Calculated properties

[DFT-r2SCAN] AgCu2S2O10 (C2/m), -3% uniaxial strain along [010]: maximum distance from S to its first-shell neighbors = 1.496 Å, mean transverse strain ε_trans = 0.682 %